DFT results

| compound | symmetry | system | theory | result |
|---|---|---|---|---|
| Li$_{2}$HgGeTe$_{4}$ | I$\bar{4}$2m | - | SevenNet-0 (machine-learned potential) | Hill shear modulus 7.42 GPa; E$_{Hill}$ 20.09 GPa; elastic stiffness coefficient c$_{11}$ 34.15 GPa; elastic stiffness coefficient c$_{12}$ 24.31 GPa; elastic stiffness coefficient c$_{13}$ 17.77 GPa; elastic stiffness coefficient c$_{33}$ 24.86 GPa |
| IrAg2CuAl4 | P3m1 | -0.8% uniaxial strain along [11-20] | GGA-PBEsol | frequency of the lowest Γ-point optical mode (negative values denote imaginary frequencies) 41.58 cm^-1 |